Q: What does r²SCAN give for a neutral Al vacancy defect in SrAl2As2 in P6_3/mmc (supercell size: 40 atoms) (remark: doubtful)?
A: The cell spin magnetic moment is 1 μB.

Q: What does HSE give for the neutral Ra self-interstitial in RaCoTeO6 in P312 (supercell size: 27 atoms)?
A: The cell spin magnetic moment is 1 μB and the max. atomic spin moment ms is 0.194 μB.